{"formula": "tetragonal In8RhU2", "sg": "P4/mmm", "xc": "r²SCAN", "average QTAIM atomic volume of U [Å³]": 23.8, "average QTAIM atomic volume of Rh [Å³]": 21.3, "average QTAIM atomic volume of In [Å³]": 24.1}
{"formula": "Ca2Ni9Ga", "sg": "Cmmm", "xc": "r²SCAN", "density of states at the Fermi energy [per eV per atom]": 0.73}
{"formula": "monoclinic CsC6HO4Cl2·2H2O", "sg": "P2_1/c", "xc": "r2SCAN+rVV10", "elastic modulus c11 [GPa]": 55.8, "elastic modulus c12 [GPa]": 10.4, "elastic modulus c13 [GPa]": 23.3, "elastic modulus c22 [GPa]": 20.0, "elastic modulus c23 [GPa]": 9.4, "elastic modulus c33 [GPa]": 48.5}
{"formula": "K2CuGa3Se6", "sg": "C2/c", "xc": "r2SCAN+rVV10", "formation energy [eV atom⁻¹]": -0.94}